Computed values

Ag2SSeTl2 (P4mm, tetragonal), periodic 1/1 multilayer by WC -> median optical excitation energy 2.472 eV
orthorhombic mercuric oxide by r2SCAN+D4 -> median optical excitation energy 5.707 eV
Ba2HgO4Zn (P2_1/m, monoclinic), periodic 2/2 multilayer by PBEsol -> median optical excitation energy 6.895 eV
MgZnC (P4/nmm), 1 + 1 superlattice by HSE06+BSE -> median optical excitation energy 4.417 eV
CaCdP (C2/m, monoclinic) by HSE06 -> median optical excitation energy 4.071 eV
BiCaO4Sb (Cm, monoclinic), periodic 1/1 multilayer by HSE06 -> median optical excitation energy 7.311 eV
GeSe4Sn (P222_1, orthorhombic), periodic 2/2 multilayer by r2SCAN+D3(BJ) -> median optical excitation energy 4.942 eV
Pb3SSeSnTe2 (Cm, monoclinic), periodic 1/1 multilayer by r2SCAN+rVV10 -> median optical excitation energy 2.515 eV
GeO4Ti (Cmmm, orthorhombic), periodic 1/1 multilayer by AM05 -> median optical excitation energy 6.191 eV
C2CdN4Zn (R-3m, rhombohedral), periodic 2/2 multilayer by HSE03 -> median optical excitation energy 8.117 eV
BCuHg2S2Se2 (P-4, tetragonal), periodic 2/2 multilayer by r2SCAN -> median optical excitation energy 3.018 eV
Rb6Se5Te (P31m, trigonal) by r2SCAN -> median optical excitation energy 6.236 eV
magnesium metastannate (Cmcm, orthorhombic) by GW (G0W0@r2SCAN) -> median optical excitation energy 11.55 eV
C3N6Y2 (C2/m, monoclinic) by r2SCAN -> median optical excitation energy 7.257 eV
K6OS2 (P-3m1, trigonal) by CAM-B3LYP -> median optical excitation energy 10.56 eV
AsBiRb2Sn2 (P3m1, trigonal) by HSE06 -> median optical excitation energy 3.211 eV
Ga2SSe2 (I4_1md, tetragonal) by HSE06 -> median optical excitation energy 6.779 eV
AsLiSSe (Pm, monoclinic) by HSE06 -> median optical excitation energy 1.500 eV
Ba2CPNBr2 (Cm) by evGW0@r2SCAN -> median optical excitation energy 9.299 eV
Ag2SSe2Si (Cmc2_1, orthorhombic) by mBEEF -> median optical excitation energy 5.411 eV
tetragonal barium titanate (P4mm, tetragonal) by r2SCAN (remark: doubtful: two programs disagree under PBEsol) -> median optical excitation energy 6.931 eV
InBiV2O8 (I-4), 1 + 1 superlattice by HSE06 -> median optical excitation energy 7.303 eV
AgS2Sc (I-42d, tetragonal) by r2SCAN -> median optical excitation energy 4.945 eV
YSeS (Pmmm), 1 + 1 superlattice by HSE06 -> median optical excitation energy 6.167 eV
Mg2SnGeO6 (C2/m), 1 + 1 superlattice by GW (G0W0@r2SCAN) -> median optical excitation energy 12.37 eV
tin diselenide (I-42d, tetragonal) by GW (G0W0@r2SCAN) -> median optical excitation energy 5.775 eV
C2CsN2Rb (Pm, monoclinic), periodic 1/1 multilayer by HSE06+BSE -> median optical excitation energy 9.449 eV
PbSeS (P2/m), 1 + 1 superlattice by r2SCAN -> median optical excitation energy 3.666 eV
germanium (P4_32_12, tetragonal) by HSEsol -> median optical excitation energy 2.741 eV
potassium peroxide (Cmce, orthorhombic) by PBE0 -> median optical excitation energy 12.84 eV
La4S3Se3 (Pm, monoclinic), periodic 1/1 multilayer by QSGW -> median optical excitation energy 6.222 eV
Al2LaO6Y (P4/mmm, tetragonal), periodic 1/1 multilayer by DSH -> median optical excitation energy 11.65 eV